First-principles data

- MgCd3Zn2S6 (space group P1, no. 1): DFT (PBE) theoretical widest DOS gap near the Fermi level EF 1.536 eV, theoretical energy of the lowest unoccupied state relative to the highest occupied state 1.536 eV